Relaxed structures from a DFT study of the reaction O-H* + O-Sn(NMe2)3* → (O)2Sn(NMe2)2* + HNMe2 (later ligand exchange; following O-H* + Sn(NMe2)4 → O-Sn(NMe2)3* + HNMe2; the grafted Sn is bonded to two O and one OH of the surface) on hydroxylated monoclinic HfO2(001), with 7.6 bridging OH per nm²

They can include metastable forms, forms that only their symmetry keeps from distorting, and reference structures, such as a clean host or a free molecule. Many lattices were held, and may come from another functional. Learned potentials proposed many of the starting structures, and made any amorphous part.

A slab (4 C, 26 H, 32 Hf, 2 N, 72 O and 1 Sn atoms), relaxed in r2SCAN+rVV10 with the first 36 atoms held:
137
Lattice="10.179 0 0 0 10.3684 0 0 0 27.5" pbc="T T F"
H 3.292 1.962 6
H 8.381 1.962 6.001
H 3.289 7.146 6
H 8.379 7.145 6
O 3.831 1.323 6.473
O 8.92 1.324 6.473
O 3.829 6.508 6.472
O 8.919 6.507 6.472
H 0.565 0.193 6.641
H 5.654 0.192 6.641
H 0.564 5.377 6.64
H 5.653 5.374 6.643
O 4.339 3.886 6.775
O 9.429 3.885 6.775
O 4.34 9.07 6.774
O 9.429 9.07 6.774
O 1.188 0.791 7.1
O 6.277 0.791 7.099
O 1.187 5.975 7.099
O 6.276 5.973 7.1
Hf 2.993 4.966 7.691
Hf 8.083 4.966 7.691
Hf 2.994 10.15 7.691
Hf 8.083 10.15 7.691
Hf 5.069 2.406 7.925
Hf 10.158 2.406 7.924
Hf 5.069 7.59 7.924
Hf 10.158 7.59 7.924
O 1.733 3.438 8.218
O 6.823 3.437 8.218
O 1.733 8.621 8.218
O 6.823 8.621 8.218
O 3.591 1.225 9.029
O 8.681 1.225 9.029
O 3.592 6.409 9.028
O 8.681 6.409 9.028
O 4.032 3.885 9.303
O 9.125 3.886 9.302
O 4.037 9.075 9.302
O 9.122 9.072 9.311
O 0.813 1.639 9.828
O 5.897 1.654 9.843
O 0.817 6.824 9.819
O 5.896 6.841 9.837
Hf 2.462 2.768 10.193
Hf 7.559 2.77 10.196
Hf 2.465 7.956 10.187
Hf 7.548 7.964 10.204
Hf 4.698 5.395 10.642
Hf 9.783 5.406 10.645
Hf 4.708 0.211 10.661
Hf 9.779 0.219 10.656
O 1.287 4.251 10.939
O 6.398 4.268 10.918
O 1.287 9.441 10.939
O 6.403 9.466 10.942
O 3.127 1.327 11.608
O 8.209 1.326 11.612
O 3.127 6.505 11.58
O 8.214 6.512 11.591
O 3.615 9.014 11.837
O 3.61 3.836 11.856
O 8.715 3.825 11.859
O 8.712 9.033 11.883
O 0.363 0.916 12.522
O 0.362 6.104 12.501
O 5.44 6.055 12.518
O 5.427 0.872 12.57
Hf 7.147 4.944 12.791
Hf 2.044 4.956 12.793
Hf 2.049 10.133 12.79
Hf 7.164 10.14 12.851
Hf 4.293 7.573 13.231
Hf 4.264 2.402 13.266
Hf 9.349 2.381 13.281
Hf 9.369 7.59 13.277
O 0.834 3.517 13.643
O 5.94 3.486 13.58
O 5.99 8.641 13.561
O 0.859 8.713 13.626
O 2.717 6.464 14.132
O 7.783 6.464 14.146
O 2.661 1.274 14.205
O 7.803 1.29 14.207
O 8.243 3.944 14.397
O 3.148 3.958 14.406
O 3.213 9.117 14.36
O 8.28 9.15 14.486
O 10.102 6.877 15.181
O 4.978 6.962 15.24
O 10.101 1.733 15.31
O 4.909 1.832 15.272
Hf 1.653 2.802 15.5
Hf 6.723 2.761 15.505
Hf 6.76 7.949 15.5
Hf 1.668 7.95 15.503
Hf 3.763 0.156 15.711
Hf 8.822 5.394 15.742
Hf 3.726 5.426 15.758
Hf 8.838 0.219 15.972
O 5.581 9.657 16.155
O 0.479 4.413 16.316
O 5.548 4.426 16.296
O 0.337 9.327 16.41
H 6.196 10.342 16.546
O 7.302 1.26 16.711
H 6.181 5.048 16.717
H 1.108 5.089 16.675
O 2.32 6.438 16.677
O 7.487 6.469 16.686
O 2.385 1.308 16.829
O 7.974 3.833 16.92
O 2.838 9.118 16.874
O 2.922 3.832 16.95
O 7.854 8.996 17.034
H 3.539 3.194 17.321
H 8.514 3.196 17.392
H 8.407 8.296 17.396
Sn 1.43 10.198 17.901
H 0.121 2.809 18.022
N 9.748 0.768 18.287
C 9.814 2.156 18.751
H 3.062 7.879 18.918
H 8.796 2.518 18.955
H 7.913 0.253 19.185
H 9.097 9.306 19.173
C 8.976 0.013 19.297
H 0.182 2.26 19.698
N 1.989 9.505 19.717
C 3.033 8.497 19.815
H 4.033 8.937 19.964
H 9.294 0.27 20.315
H 2.824 7.849 20.678
H 1.16 0.747 20.795
C 1.908 10.329 20.905
H 2.869 0.446 21.147
H 1.622 9.72 21.775

A slab (4 C, 26 H, 32 Hf, 2 N, 72 O and 1 Sn atoms), relaxed in r2SCAN+rVV10 with the first 36 atoms held:
137
Lattice="10.179 0 0 0 10.3684 0 0 0 27.5" pbc="T T F"
H 3.292 1.962 6
H 8.381 1.962 6.001
H 3.289 7.146 6
H 8.379 7.145 6
O 3.831 1.323 6.473
O 8.92 1.324 6.473
O 3.829 6.508 6.472
O 8.919 6.507 6.472
H 0.565 0.193 6.641
H 5.654 0.192 6.641
H 0.564 5.377 6.64
H 5.653 5.374 6.643
O 4.339 3.886 6.775
O 9.429 3.885 6.775
O 4.34 9.07 6.774
O 9.429 9.07 6.774
O 1.188 0.791 7.1
O 6.277 0.791 7.099
O 1.187 5.975 7.099
O 6.276 5.973 7.1
Hf 2.993 4.966 7.691
Hf 8.083 4.966 7.691
Hf 2.994 10.15 7.691
Hf 8.083 10.15 7.691
Hf 5.069 2.406 7.925
Hf 10.158 2.406 7.924
Hf 5.069 7.59 7.924
Hf 10.158 7.59 7.924
O 1.733 3.438 8.218
O 6.823 3.437 8.218
O 1.733 8.621 8.218
O 6.823 8.621 8.218
O 3.591 1.225 9.029
O 8.681 1.225 9.029
O 3.592 6.409 9.028
O 8.681 6.409 9.028
O 4.032 3.885 9.303
O 9.125 3.886 9.302
O 4.037 9.076 9.302
O 9.121 9.072 9.312
O 0.813 1.639 9.828
O 5.897 1.655 9.843
O 0.817 6.824 9.818
O 5.896 6.842 9.836
Hf 2.461 2.768 10.192
Hf 7.559 2.771 10.196
Hf 2.464 7.957 10.187
Hf 7.548 7.965 10.205
Hf 4.698 5.395 10.641
Hf 9.783 5.407 10.645
Hf 4.709 0.211 10.662
Hf 9.778 0.22 10.657
O 1.287 4.252 10.939
O 6.399 4.27 10.918
O 1.286 9.441 10.94
O 6.404 9.467 10.943
O 3.128 1.328 11.606
O 8.209 1.327 11.614
O 3.127 6.506 11.58
O 8.214 6.513 11.592
O 3.615 9.015 11.837
O 3.61 3.837 11.854
O 8.715 3.825 11.86
O 8.712 9.035 11.885
O 0.364 0.919 12.521
O 0.363 6.108 12.5
O 5.44 6.056 12.518
O 5.427 0.872 12.571
Hf 7.147 4.945 12.791
Hf 2.045 4.96 12.79
Hf 2.049 10.134 12.791
Hf 7.165 10.14 12.853
Hf 4.293 7.573 13.231
Hf 4.264 2.402 13.263
Hf 9.348 2.381 13.282
Hf 9.37 7.592 13.281
O 0.832 3.521 13.641
O 5.94 3.488 13.578
O 5.991 8.641 13.561
O 0.859 8.716 13.63
O 2.717 6.467 14.132
O 7.784 6.465 14.148
O 2.661 1.275 14.202
O 7.802 1.293 14.21
O 8.242 3.946 14.398
O 3.149 3.962 14.403
O 3.213 9.118 14.361
O 8.279 9.152 14.489
O 10.103 6.878 15.184
O 4.979 6.964 15.239
O 10.104 1.732 15.31
O 4.907 1.834 15.266
Hf 1.653 2.813 15.493
Hf 6.719 2.765 15.504
Hf 1.669 7.955 15.51
Hf 6.762 7.95 15.5
Hf 3.769 0.154 15.707
Hf 8.825 5.393 15.744
Hf 3.725 5.431 15.757
Hf 8.826 0.233 15.983
O 5.583 9.657 16.152
O 0.482 4.419 16.315
O 5.546 4.428 16.296
O 0.333 9.325 16.413
H 6.194 10.347 16.544
O 7.277 1.26 16.71
H 6.18 5.045 16.723
H 1.113 5.098 16.67
O 2.316 6.439 16.676
O 7.494 6.473 16.69
O 2.397 1.328 16.819
O 2.923 3.84 16.949
O 7.976 3.827 16.92
O 2.843 9.126 16.883
O 7.85 9 17.04
H 3.545 3.199 17.308
H 8.472 3.2 17.448
H 8.409 8.294 17.382
Sn 1.426 10.255 17.868
H 0.12 2.828 18.015
N 9.724 0.786 18.235
C 9.859 2.153 18.753
H 8.873 2.534 19.059
H 9.085 9.308 19.096
H 4.233 9.855 19.249
C 9.049 0.011 19.299
H 7.993 0.299 19.342
H 3.603 1.123 19.595
H 2.674 7.899 19.562
H 0.309 2.181 19.654
N 2.143 9.979 19.779
C 3.529 0.067 19.873
H 1.015 8.226 20.121
C 2.053 8.572 20.176
H 9.522 0.194 20.272
H 3.863 10.344 20.915
H 2.378 8.473 21.22

A slab (4 C, 26 H, 32 Hf, 2 N, 72 O and 1 Sn atoms), relaxed in r2SCAN+rVV10 with the first 36 atoms held:
137
Lattice="10.179 0 0 0 10.3684 0 0 0 27.5" pbc="T T F"
H 3.292 1.962 6
H 8.381 1.962 6.001
H 3.289 7.146 6
H 8.379 7.145 6
O 3.831 1.323 6.473
O 8.92 1.324 6.473
O 3.829 6.508 6.472
O 8.919 6.507 6.472
H 0.565 0.193 6.641
H 5.654 0.192 6.641
H 0.564 5.377 6.64
H 5.653 5.374 6.643
O 4.339 3.886 6.775
O 9.429 3.885 6.775
O 4.34 9.07 6.774
O 9.429 9.07 6.774
O 1.188 0.791 7.1
O 6.277 0.791 7.099
O 1.187 5.975 7.099
O 6.276 5.973 7.1
Hf 2.993 4.966 7.691
Hf 8.083 4.966 7.691
Hf 2.994 10.15 7.691
Hf 8.083 10.15 7.691
Hf 5.069 2.406 7.925
Hf 10.158 2.406 7.924
Hf 5.069 7.59 7.924
Hf 10.158 7.59 7.924
O 1.733 3.438 8.218
O 6.823 3.437 8.218
O 1.733 8.621 8.218
O 6.823 8.621 8.218
O 3.591 1.225 9.029
O 8.681 1.225 9.029
O 3.592 6.409 9.028
O 8.681 6.409 9.028
O 4.032 3.885 9.303
O 9.125 3.886 9.302
O 4.037 9.075 9.302
O 9.121 9.072 9.312
O 0.813 1.639 9.828
O 5.897 1.654 9.843
O 0.817 6.824 9.819
O 5.896 6.841 9.836
Hf 2.461 2.768 10.193
Hf 7.559 2.771 10.195
Hf 2.465 7.956 10.187
Hf 7.548 7.964 10.205
Hf 4.698 5.395 10.642
Hf 9.783 5.407 10.646
Hf 4.708 0.212 10.661
Hf 9.779 0.219 10.656
O 1.288 4.253 10.939
O 6.397 4.269 10.919
O 1.286 9.439 10.942
O 6.403 9.465 10.944
O 3.128 1.328 11.606
O 8.21 1.327 11.612
O 3.128 6.506 11.58
O 8.214 6.513 11.592
O 3.616 9.015 11.839
O 3.611 3.837 11.856
O 8.715 3.827 11.859
O 8.712 9.034 11.885
O 0.364 0.918 12.52
O 0.363 6.107 12.503
O 5.441 6.057 12.518
O 5.428 0.873 12.569
Hf 7.147 4.945 12.792
Hf 2.046 4.959 12.792
Hf 2.049 10.134 12.791
Hf 7.165 10.14 12.852
Hf 4.293 7.572 13.234
Hf 4.266 2.402 13.264
Hf 9.35 2.382 13.279
Hf 9.371 7.592 13.281
O 0.835 3.519 13.638
O 5.941 3.487 13.581
O 5.989 8.643 13.566
O 0.857 8.719 13.636
O 2.718 6.465 14.134
O 7.784 6.466 14.148
O 2.664 1.275 14.2
O 7.803 1.293 14.205
O 8.243 3.945 14.398
O 3.15 3.96 14.405
O 3.212 9.116 14.365
O 8.28 9.152 14.487
O 10.099 6.884 15.19
O 4.98 6.961 15.242
O 10.102 1.736 15.302
O 4.912 1.828 15.269
Hf 1.655 2.807 15.493
Hf 6.724 2.761 15.505
Hf 6.76 7.95 15.503
Hf 1.667 7.957 15.516
Hf 3.763 0.155 15.709
Hf 8.823 5.394 15.743
Hf 3.726 5.427 15.76
Hf 8.843 0.224 15.969
O 5.58 9.654 16.165
O 0.48 4.416 16.308
O 5.551 4.425 16.298
O 0.339 9.337 16.428
H 6.199 10.345 16.542
O 7.3 1.254 16.707
H 6.183 5.048 16.72
H 1.11 5.094 16.665
O 2.316 6.437 16.675
O 7.487 6.467 16.689
O 2.381 1.313 16.813
O 2.919 3.834 16.948
O 7.985 3.824 16.926
O 2.838 9.124 16.886
O 7.862 8.996 17.035
H 3.518 3.196 17.346
H 8.531 3.181 17.383
H 8.427 8.295 17.377
Sn 1.445 10.24 17.913
H 0.234 2.812 18.04
N 9.746 0.795 18.276
C 9.914 2.169 18.77
H 4.312 10.231 18.849
H 8.933 2.598 19.019
H 7.848 0.363 19.082
H 8.984 9.384 19.191
C 8.895 0.1 19.266
H 3.914 8.661 19.559
H 0.326 2.198 19.697
C 3.781 9.747 19.675
N 2.387 10.166 19.727
H 9.157 0.399 20.288
H 4.272 10.059 20.607
H 1.73 8.527 20.947
C 1.726 9.628 20.904
H 0.693 9.969 20.965
H 2.245 9.988 21.804

A slab (4 C, 26 H, 32 Hf, 2 N, 72 O and 1 Sn atoms), relaxed in r2SCAN+rVV10 with the first 36 atoms held:
137
Lattice="10.179 0 0 0 10.3684 0 0 0 27.5" pbc="T T F"
H 3.292 1.962 6
H 8.381 1.962 6.001
H 3.289 7.146 6
H 8.379 7.145 6
O 3.831 1.323 6.473
O 8.92 1.324 6.473
O 3.829 6.508 6.472
O 8.919 6.507 6.472
H 0.565 0.193 6.641
H 5.654 0.192 6.641
H 0.564 5.377 6.64
H 5.653 5.374 6.643
O 4.339 3.886 6.775
O 9.429 3.885 6.775
O 4.34 9.07 6.774
O 9.429 9.07 6.774
O 1.188 0.791 7.1
O 6.277 0.791 7.099
O 1.187 5.975 7.099
O 6.276 5.973 7.1
Hf 2.993 4.966 7.691
Hf 8.083 4.966 7.691
Hf 2.994 10.15 7.691
Hf 8.083 10.15 7.691
Hf 5.069 2.406 7.925
Hf 10.158 2.406 7.924
Hf 5.069 7.59 7.924
Hf 10.158 7.59 7.924
O 1.733 3.438 8.218
O 6.823 3.437 8.218
O 1.733 8.621 8.218
O 6.823 8.621 8.218
O 3.591 1.225 9.029
O 8.681 1.225 9.029
O 3.592 6.409 9.028
O 8.681 6.409 9.028
O 4.032 3.885 9.303
O 9.125 3.886 9.302
O 4.038 9.076 9.302
O 9.121 9.072 9.312
O 0.813 1.639 9.828
O 5.897 1.655 9.844
O 0.817 6.823 9.819
O 5.896 6.842 9.837
Hf 2.462 2.768 10.193
Hf 7.559 2.77 10.196
Hf 2.465 7.956 10.187
Hf 7.548 7.964 10.204
Hf 4.698 5.395 10.642
Hf 9.783 5.406 10.645
Hf 4.709 0.211 10.661
Hf 9.779 0.219 10.657
O 1.287 4.25 10.941
O 6.399 4.269 10.918
O 1.287 9.44 10.94
O 6.405 9.468 10.942
O 3.128 1.327 11.607
O 8.209 1.326 11.613
O 3.128 6.505 11.58
O 8.215 6.512 11.591
O 3.616 9.014 11.836
O 3.611 3.836 11.856
O 8.715 3.824 11.86
O 8.712 9.033 11.884
O 0.364 0.918 12.522
O 0.363 6.105 12.501
O 5.44 6.055 12.518
O 5.426 0.87 12.572
Hf 7.148 4.944 12.791
Hf 2.044 4.957 12.793
Hf 2.05 10.134 12.79
Hf 7.165 10.141 12.852
Hf 4.294 7.573 13.231
Hf 4.265 2.402 13.265
Hf 9.349 2.381 13.282
Hf 9.37 7.59 13.278
O 0.833 3.518 13.645
O 5.941 3.486 13.579
O 5.992 8.64 13.56
O 0.859 8.714 13.628
O 2.718 6.464 14.132
O 7.784 6.465 14.146
O 2.662 1.275 14.204
O 7.803 1.291 14.207
O 8.244 3.945 14.397
O 3.148 3.958 14.406
O 3.215 9.118 14.359
O 8.28 9.151 14.487
O 10.103 6.877 15.183
O 4.978 6.963 15.24
O 10.102 1.732 15.312
O 4.909 1.833 15.272
Hf 1.653 2.803 15.5
Hf 6.724 2.761 15.505
Hf 6.76 7.949 15.5
Hf 1.669 7.951 15.505
Hf 3.764 0.157 15.709
Hf 8.824 5.394 15.743
Hf 3.726 5.426 15.758
Hf 8.839 0.218 15.976
O 5.583 9.659 16.152
O 0.479 4.413 16.319
O 5.548 4.427 16.295
O 0.338 9.326 16.415
H 6.197 10.344 16.544
O 7.303 1.261 16.713
H 6.181 5.048 16.716
H 1.109 5.09 16.677
O 2.322 6.44 16.678
O 7.489 6.47 16.687
O 2.387 1.311 16.827
O 7.973 3.834 16.92
O 2.839 9.12 16.873
O 2.923 3.834 16.951
O 7.853 8.997 17.037
H 3.54 3.196 17.321
H 8.506 3.198 17.4
H 8.404 8.295 17.399
Sn 1.434 10.204 17.901
H 0.106 2.811 18.025
N 9.749 0.765 18.289
C 9.803 2.154 18.754
H 3.108 7.92 18.936
H 8.782 2.507 18.957
H 7.923 0.242 19.204
H 9.109 9.298 19.169
C 8.987 0.004 19.303
H 0.169 2.262 19.702
N 2.018 9.542 19.722
C 3.095 8.568 19.813
H 4.087 9.04 19.907
H 9.318 0.253 20.319
H 2.938 7.945 20.705
H 1.185 0.793 20.785
C 1.966 0.037 20.885
H 2.919 0.561 21.066
H 1.741 9.816 21.786

A slab (4 C, 26 H, 32 Hf, 2 N, 72 O and 1 Sn atoms), relaxed in r2SCAN+rVV10 with the first 36 atoms held:
137
Lattice="10.179 0 0 0 10.3684 0 0 0 27.5" pbc="T T F"
H 3.292 1.962 6
H 8.381 1.962 6.001
H 3.289 7.146 6
H 8.379 7.145 6
O 3.831 1.323 6.473
O 8.92 1.324 6.473
O 3.829 6.508 6.472
O 8.919 6.507 6.472
H 0.565 0.193 6.641
H 5.654 0.192 6.641
H 0.564 5.377 6.64
H 5.653 5.374 6.643
O 4.339 3.886 6.775
O 9.429 3.885 6.775
O 4.34 9.07 6.774
O 9.429 9.07 6.774
O 1.188 0.791 7.1
O 6.277 0.791 7.099
O 1.187 5.975 7.099
O 6.276 5.973 7.1
Hf 2.993 4.966 7.691
Hf 8.083 4.966 7.691
Hf 2.994 10.15 7.691
Hf 8.083 10.15 7.691
Hf 5.069 2.406 7.925
Hf 10.158 2.406 7.924
Hf 5.069 7.59 7.924
Hf 10.158 7.59 7.924
O 1.733 3.438 8.218
O 6.823 3.437 8.218
O 1.733 8.621 8.218
O 6.823 8.621 8.218
O 3.591 1.225 9.029
O 8.681 1.225 9.029
O 3.592 6.409 9.028
O 8.681 6.409 9.028
O 4.032 3.885 9.303
O 9.125 3.886 9.302
O 4.038 9.076 9.302
O 9.122 9.072 9.312
O 0.813 1.638 9.828
O 5.897 1.655 9.844
O 0.817 6.823 9.819
O 5.895 6.842 9.837
Hf 2.462 2.767 10.193
Hf 7.559 2.77 10.196
Hf 2.465 7.956 10.187
Hf 7.548 7.964 10.204
Hf 4.698 5.395 10.642
Hf 9.783 5.406 10.645
Hf 4.709 0.211 10.661
Hf 9.779 0.219 10.657
O 1.287 4.25 10.941
O 6.398 4.269 10.918
O 1.287 9.44 10.941
O 6.405 9.468 10.942
O 3.128 1.327 11.607
O 8.21 1.326 11.613
O 3.128 6.505 11.58
O 8.215 6.512 11.591
O 3.616 9.015 11.837
O 3.611 3.836 11.856
O 8.715 3.824 11.86
O 8.713 9.033 11.883
O 0.364 0.918 12.522
O 0.364 6.106 12.501
O 5.44 6.054 12.519
O 5.427 0.871 12.572
Hf 7.148 4.944 12.791
Hf 2.044 4.956 12.794
Hf 2.05 10.134 12.791
Hf 7.165 10.14 12.852
Hf 4.293 7.573 13.23
Hf 4.266 2.403 13.265
Hf 9.349 2.381 13.282
Hf 9.372 7.59 13.278
O 0.832 3.52 13.647
O 5.942 3.486 13.58
O 5.992 8.639 13.558
O 0.859 8.716 13.629
O 2.717 6.464 14.132
O 7.785 6.465 14.145
O 2.662 1.275 14.204
O 7.803 1.291 14.207
O 8.245 3.944 14.398
O 3.148 3.958 14.405
O 3.215 9.118 14.361
O 8.281 9.15 14.486
O 10.104 6.876 15.183
O 4.978 6.963 15.239
O 10.103 1.73 15.314
O 4.91 1.833 15.273
Hf 1.652 2.804 15.501
Hf 6.726 2.76 15.506
Hf 6.76 7.948 15.497
Hf 1.67 7.951 15.506
Hf 3.764 0.158 15.709
Hf 8.824 5.395 15.742
Hf 3.726 5.426 15.757
Hf 8.841 0.215 15.976
O 5.584 9.658 16.149
O 0.477 4.41 16.324
O 5.547 4.427 16.295
O 0.341 9.324 16.417
H 6.197 10.341 16.544
O 7.306 1.261 16.712
H 6.18 5.048 16.716
H 1.107 5.086 16.683
O 2.324 6.44 16.678
O 7.488 6.469 16.686
O 2.386 1.313 16.827
O 7.971 3.836 16.921
O 2.842 9.121 16.876
O 2.923 3.835 16.95
O 7.851 8.993 17.033
H 3.54 3.197 17.321
H 8.508 3.202 17.399
H 8.399 8.291 17.399
Sn 1.439 10.206 17.903
H 0.07 2.794 18.042
N 9.74 0.741 18.288
C 9.763 2.127 18.759
H 8.732 2.462 18.945
H 3.207 8.004 18.945
H 7.924 0.172 19.197
H 9.137 9.253 19.152
C 8.993 10.325 19.295
H 0.11 2.24 19.717
N 2.06 9.587 19.725
C 3.156 8.637 19.831
H 4.132 9.132 19.96
H 9.318 0.204 20.313
H 2.992 7.995 20.708
H 1.17 0.812 20.783
C 1.957 0.064 20.897
H 2.898 0.598 21.112
H 1.714 9.83 21.785
